formula & symmetry & case & theory & remark & ΔH_f [eV atom⁻¹] \\
\hline
ZrTiSi & P4/nmm & - & LDA & doubtful: it includes the strain energy of another functional's geometry & -0.8 \\
Ca2MgAsSb & Cmc21 & - & PET-OMAD-S+D3(BJ) (machine-learned potential) & - & -1.0 \\
B8P2As2Bi3Sb & Pm & - & PET-OMAD-S (machine-learned potential) & - & 0.4 \\
TaPtS2Se2 & Cm & 2D form, layer count 1 & PET-OMat-S (machine-learned potential) & doubtful: it includes the strain energy of another functional's geometry & -0.6 \\
ordered YIn0.2Al0.8 & P4/mmm & - & LDA & doubtful: it includes the strain energy of another functional's geometry & -0.5 \\
ordered Ba0.5Ca0.5PbSn2O6 & P4/mmm & - & LDA & doubtful: it includes the strain energy of another functional's geometry & -2.1 \\
AgCdGaSe3 & Cc & - & r²SCAN & - & -0.6 \\
TaNb3Cr8 & P-4m2 & - & r²SCAN & - & 0.1 \\